DFT results

## beta-Cr2N (P-31m), Fe substituting for Cr, 16.7% Fe
DFT-PBEsol results
density of states within about 0.4 eV of the Fermi level: 1.076 states/eV per atom
spin polarisation near the Fermi level: -9.05 %
net spin moment of the cell: 1.371 μB
largest spin moment on one atom: 1.507 μB

## MgLa₂SiO₆ (I4/m, tetragonal)
DFT (LDA) results
calculated band gap: 3.47 eV

## TlCu₂InCl₆ (R3̄, rhombohedral), neutral He in an interstitial position (Heᵢ), cell size N_atoms = 40
DFT-PBEsol results
largest shift of a host atom: 0.432 Å

## La₃Ni₂N₃P₂ (I4/mmm, tetragonal), neutral N monovacancy (VN) (next to 6 La), 50-atom supercell, referenced to the pure elements
SevenNet-0 (machine-learned potential) results
formation energy: 2.07 eV

## Sb₂SSeI₂ (Pm, monoclinic)
PBEsol+D3(BJ) results
remark: doubtful: it includes the strain energy of another functional's geometry
formation energy: -0.47 eV/atom

## Au₂Ag₇ (P3̄1m, trigonal), substitutional Ni impurity at the Au site (NiAu), 16.7% Ni substitution
DFT (r2SCAN) results
remark: doubtful
density of states within about 0.4 eV of the Fermi level: 0.282 states/eV per atom

## Zr₂Ni₇ (C2/m, monoclinic), (001) slab, t_film = 11.9 Å
hybrid DFT (HSE06) results
work function: 4.72 eV

## Mn4Si3Ge (R3)
hybrid DFT (HSE06) results
magnetic moment: 1.13 μB/atom